DFT results

Task: estimate the PET-OMat-S (machine-learned potential) result for WMoO6 (space group Pmm2) (+3% uniaxial strain along [100], other dimensions held).
Answer: energy difference ΔE with respect to the unstrained lattice 18.66 meV atom⁻¹ and tension-positive uniaxial stress 13.42 GPa